DFT results

Crystal, Symmetry, Case, Functional, avg. screening shift (O 1s) [eV]
K3CuW2O8, P-1, element: O, r2SCAN meta-GGA, 1.69
tetragonal thallium(I) perrhenate, -, element: O, r2SCAN meta-GGA, 1.36
orthorhombic Y2O2(CO3) (yttrium oxycarbonate), No. 63, element: O, r2SCAN meta-GGA, 2.28
monoclinic Cu4Mg3Ta2O10, No. 12, element: O, r2SCAN meta-GGA, 1.57